{"compound": "Pd2GeSi", "space_group": "Pmc21", "method": "DFT (PBE)", "formation energy [eV per atom]": -0.48}